Simulation summary

o-HfO₂ (Pca2₁), Ta_Hf defect, total magnetization (μB): 2 for q = -1, 1 for q = -2 | DD-r²SCAN (remark: one charge is never the lowest (negative U); from an extrapolated curve; such barriers missed their lab check, and real ones can be far lower) | Marcus capture barrier (electron capture at charge -1): 0.09 eV